{"formula": "tetragonal Zr2Ti5Co2Zn", "sg": "No. 127", "xc": "r²SCAN", "N_4d(EF) of Zr in states/(eV·Zr atom)": 1.09, "N_3d(EF) of Ti in states/(eV·Ti atom)": 1.12, "N_3d(EF) of Co in states/(eV·Co atom)": 0.38, "N_3d(EF) of Zn in states/(eV·Zn atom)": 0.020}
{"formula": "rhombohedral Bi8Te9", "sg": "No. 166", "xc": "r2SCAN+rVV10", "N_6s(EF) of Bi in states/(eV·Bi atom)": 0.001, "N_6p(EF) of Bi in states/(eV·Bi atom)": 0.021, "N_5s(EF) of Te in states/(eV·Te atom)": 0.002, "N_5p(EF) of Te in states/(eV·Te atom)": 0.003}
{"formula": "orthorhombic Pd6Au5Al", "sg": "No. 65", "xc": "r²SCAN", "N_4d(EF) of Pd in states/(eV·Pd atom)": 0.23, "N_5d(EF) of Au in states/(eV·Au atom)": 0.12, "N_3p(EF) of Al in states/(eV·Al atom)": 0.24}
{"formula": "cubic Y2Pd6Si", "sg": "No. 225", "xc": "r²SCAN", "N_4d(EF) of Y in states/(eV·Y atom)": 0.23, "N_4d(EF) of Pd in states/(eV·Pd atom)": 0.25, "N_3p(EF) of Si in states/(eV·Si atom)": 0.63}